First-principles data

With PBEsol, we obtain for the band of the symmetric Si-Cl stretch of Cl bonded to Si (one mode per cell) at the reacting site before the step O-H* + O-SiCl3* → (O)2SiCl2* + HCl (earlier: SiCl4 binds at O-H and loses Cl as HCl) on a-SiO2 surface at a coverage of 4.1 OH/nm² (1.5 nm² cell) (remark: not checked against measurements; one small patch, and a learned potential made the glass; less sure, as it couples to atoms that were held; rough, from few k-points) an IR band intensity per simulation cell (sum over both field directions parallel to the surface) of 52 km/mol. Calculations on an ordered monolayer of the aminosilane C16H37NSi (O-H* + R-SiMe2(NMe2) → O-SiMe2R* + HNMe2, R = dodecyl) on HfO2(001) (monoclinic), hydroxylated, 7.6 bridging OH·nm⁻² (2.53 molecules per nm², 2 per cell) with rev-vdW-DF2 yield a tail gauche bond count of 1 per cell, an average number of bonds to the surface of 1 per molecule and a bond length ⟨r(Si_mol–O_surf)⟩ of 1.69 Å.